Calculated properties

formula  space group  case  method  remark  result
W2TiMoS8  P3m1, No. 156  neutral H_i, 48 atoms per supercell, pure elements as reference  r2SCAN+D3(BJ)  -  formation energy 0.12 eV
MgZrSb2  P-3m1, No. 164  -  r2SCAN+SOC  doubtful: it includes the strain energy of another functional's geometry  formation energy -0.64 eV/atom
Zr3Ti2Sb3  P6_3/mcm, No. 193  -  r²SCAN  -  lattice constant a 8.290 Å; lattice constant c 5.582 Å
InGe6Te8  R-3, No. 148  2D form, 1L  HSE  doubtful: it includes the strain energy of another functional's geometry  formation energy -0.01 eV/atom
CaNi2P4(010)  Fddd, No. 70  11.5 Å thick film  HSE  -  work function 3.91 eV
Pb2SnS3(001)  Immm, No. 71  6.2 Å thick film  r²SCAN  doubtful  work function 3.67 eV
GaAlB2P4  Cm  neutral B vacancy (site 1 of 2), 32-atom cell, from the pure elements  PET-OMat-S (machine-learned potential)  -  formation energy 2.74 eV
PtSSe  C2/m, No. 12  2D form, 4L  r²SCAN  -  computed band gap 0.72 eV
Ac2FeN3  Immm, No. 71  Ru_Fe, substitution level 1/6  HSE  doubtful  computed widest gap near the Fermi level 0.746 eV; computed gap between filled and empty levels 0.746 eV
Nb4SnC2P(11-20)  P-6m2, No. 187  6.5 Å thick film  GGA-PBEsol  -  work function 4.01 eV
Ba2MgAu4Ge3  P-4m2, No. 115  neutral Mg_i, 30 atoms per supercell, pure elements as reference  r2SCAN+SOC  doubtful: it includes the strain energy of another functional's geometry  formation energy 0.95 eV
Pt5Pd3  P4/mmm  (110) surface, 7.8 Å film  GGA-PBEsol  -  surface energy 2.14 J/m2